In_Si at the WSi2(110)/Si(001) interface, 0.56×10¹⁴ atoms/cm² by DFT (r2SCAN) (remark: an idealized interface; this method failed its lab check) → segregation energy relative to bulk silicon -1.32 eV, segregation energy E_seg from the WSi2 interior -2.19 eV, Schottky barrier height change for electrons relative to the clean interface -0.03 eV
Lu(10-10) (P6_3/mmc)/SrGa4O7(110) (C2/c) interface by r2SCAN+rVV10 (remark: this method failed a lab check: work of separation) → work of separation W_sep 3.01 J/m^2
Cd0.75Mg0.25S0.75Te0.25/Cd0.125Mg0.875S0.0625Se0.9375 on Hg0.3125Mg0.6875Se(001) by HSE06 + spin-orbit coupling → electron barrier from Cd0.75Mg0.25S0.75Te0.25 into Cd0.125Mg0.875S0.0625Se0.9375 0.688 eV, hole barrier from Cd0.75Mg0.25S0.75Te0.25 into Cd0.125Mg0.875S0.0625Se0.9375 0.617 eV, calculated band gap E_g of Cd0.75Mg0.25S0.75Te0.25 1.806 eV, calculated band gap E_g of Cd0.125Mg0.875S0.0625Se0.9375 3.111 eV
TiAl(101) (P4/mmm)/SrPo(100) (Fm-3m) interface by r2SCAN+rVV10 (remark: this method failed a lab check: work of separation) → work of separation W_sep 1.06 J/m^2
ZnSnP2(110) (I-42d) on a ScPtSb(110) (F-43m) substrate by r2SCAN+rVV10 with HSE06 band edges → hole barrier from ZnSnP2 into ScPtSb -0.72 eV, electron barrier from ScPtSb into ZnSnP2 0.21 eV
MgGeP2(110) (I-42d)/BaAu2P4(001) (Fddd) interface by r2SCAN+rVV10 → d_min (film–substrate) 2.18 Å
Pd in place of Co at the interface of CoSi2(001) on Si(001), sevenfold, 0.84×10¹⁴ per cm² by DFT (r2SCAN) (remark: the contact is strongly strained; an idealized interface; this method failed its lab check) → segregation energy E_seg from the CoSi2 interior -0.60 eV
GaAs0.5P0.5/Hg0.125Zn0.875S0.6875Se0.3125 on AlP0.875Sb0.125(110) by HSE06 + spin-orbit coupling → hole barrier from GaAs0.5P0.5 into Hg0.125Zn0.875S0.6875Se0.3125 0.891 eV, calculated band gap E_g of GaAs0.5P0.5 1.997 eV, calculated band gap E_g of Hg0.125Zn0.875S0.6875Se0.3125 2.348 eV